Calculated properties

When the (100) surface plane of titanium tantalum nitride (Ti₄TaN₄) in I4/m (d_slab = 6.6 Å) is calculated with r²SCAN, the surface energy per unit area is 2.46 J m⁻².
When Mn substituting for Cu in Sr2Cu2SSeF2 in P4mm (1 in 8) is calculated with HISS (remark: doubtful: the cell isn't fully relaxed), the calculated largest gap near EF is 1.636 eV, the calculated gap between the highest occupied and lowest unoccupied levels is 1.005 eV, the net spin magnetisation per cell is 4 μ_B and the highest spin magnetic moment among all atomic sites is 3.763 μ_B.
When hafnium tungsten palladium silicide (HfW₃Pd₄Si₄) in Pm is calculated with r²SCAN, the D(E) averaged from about 0.4 eV below to about 0.4 eV above EF is 0.432 states/eV per atom.
We ran r²SCAN on the (010) surface plane of La-Ni-Sn compound La₂NiSn₄ in Amm2 (d_slab = 9.0 Å) and found that its work function Φ is 3.82 eV.